Calculated properties

| Formula | Space group | Theory | Remark | me* [m₀] |
|---|---|---|---|---|
| CsLiTeO4 | F-43m | PBEsol | - | 0.73 |
| monoclinic Mg₂BN₂I | C2/c, no. 15 | WC | - | 0.28 |
| monoclinic SnGe₃Se₂Te₂ | Cm, no. 8 | HSE06 | doubtful | 0.21 |
| monoclinic Ga₂AlSbAs₂ | Cm, no. 8 | r2SCAN | - | 0.07 |
| cubic NaAgLiRhH₆ | F4̄3m, no. 216 | vdW-DF3-opt1 | - | 0.85 |
| monoclinic PtTeCl₂ | P2₁/m, no. 11 | r2SCAN+rVV10 | - | 0.41 |
| triclinic MgHgGe₂As₃P | P1, no. 1 | r2SCAN | - | 0.05 |
| orthorhombic Li₄CuAsBrCl | Imm2, no. 44 | LDA | - | 0.56 |
| rhombohedral Bi₆O₈S | R3̄, no. 148 | optPBE-vdW | - | 0.40 |
| monoclinic AgAlGeSe₂S₂ | C2, no. 5 | WC | doubtful | 0.54 |
| TiGe3C4 | R3m | SCAN+rVV10 | - | 0.67 |
| trigonal TiSn₃C₄ | P3m1, no. 156 | LDA | - | 0.68 |
| tetragonal CdSb₂ | P4₃2₁2, no. 96 | HSE12+SOC | - | 0.13 |
| monoclinic NaAgNb₆O₁₆ | C2, no. 5 | r2SCAN+D3(BJ)-ATM | - | 1.55 |
| orthorhombic BaSeS | Cmcm, no. 63 | GLLB-SC | - | 0.93 |
| tetragonal Ga₂AlPSb₂ | I4̄m2, no. 119 | r2SCAN | - | 0.20 |